| Crystal | Symmetry | Functional | ΔHf [eV atom⁻¹] |
|---|---|---|---|
| Ti₆MnAs | Pm3̄ | r2SCAN meta-GGA | -0.3 |
| FeZnGa | P-3m1 | r2SCAN meta-GGA | 0.1 |
| Lu₂NiO₅ | C2/m | r2SCAN+U | -2.8 |
| SiAs | Fd3̄m | r2SCAN meta-GGA | 0.1 |
| Mo₂Sb₃P₂ | Pmm2 | r2SCAN+rVV10 | -0.4 |
| AuGaGeO5 | Pmma | r2SCAN meta-GGA | -1.3 |
| Li₂AgSiO₄ | C2/c | HSE06 hybrid DFT | -1.9 |
| Lu2SnO4 | P2/c | r2SCAN+rVV10 | -3.1 |